Computed values

1. amorphous Si24As7Se69: DFT (r2SCAN) (remark: a learned potential made the glass) zero-frequency dielectric constant 6.409
2. Si33.33O66.67 glass (at.%), substitutional zirconium impurity at the silicon site, arithmetic mean over sites: hybrid DFT (HSE06) (remark: this method missed its lab check; a learned potential made the glass; HSE06 spreads holes too much in silica; only 1 of 6 sites gave a value) vertical transition level (0 → -1) relative to the valence band maximum 8.28 eV, vertical CTL (0 → -1) depth from the CBM -0.83 eV
3. (ZrO2)0.969(Al2O3)0.031 glass: r2SCAN+rVV10 (remark: a learned potential made the glass) isochoric specific heat capacity from harmonic phonons at 500 K 0.556 kJ/(kg K), isochoric specific heat capacity from harmonic phonons at 600 K 0.574 kJ/(kg K)
4. amorphous C71H23Si6 at 2.250 g/cm³: r2SCAN+rVV10 (remark: a learned potential made the glass) Young modulus 214.059 GPa, mean coordination 3.364, average bond length 1.542 angstrom, energy of formation 0.340 eV/atom, hydrostatic pressure P 5.769 GPa